crystal, space group, system, method, remark, surface energy [J/m2]
V2NiSi2, C2/m, "(001) surface, 15.2 Å film", PBEsol, -, 2.7
CeSi2 (110) surface, "I41/amd, #141", 5.7 Å film, r2SCAN+SOC, doubtful: it includes the strain energy of another functional's geometry, 1.0